Simulation summary

zincblende zinc(II) sulfide, copper at an interstitial site (Cu_{i}) by DD-RSH-CAM → shortest Cu–S separation, defect charge +1 2.35 Å